DD-PBE0 on HSE06 geometries gives an iron-for-aluminum substitution in alpha-Al2O3 (R-3c, #167) (charge -1, spin 2, about C1 symmetry, nucleus: Al with 6 O at 1.86 to 1.99 Å, 3.44 Å from the atom with the most spin) a quadrupole coupling constant CQ(²⁷Al) of -5.09 MHz and a net spin within the atom's Voronoi cell of 0.002 electrons.

r2SCAN on HSE06 geometries predicts that an aluminum antisite on the nitrogen site in wurtzite AlN (charge 0, spin 1, about C3v symmetry, nucleus: Al with 3 N at 1.86 to 1.87 Å and 1 Al at 2.32 Å, 2.32 Å from the atom with the most spin, mean of 3 alike) has a quadrupole coupling constant CQ(²⁷Al) of 5.22 MHz and a net spin within the atom's Voronoi cell of 0.220 electrons.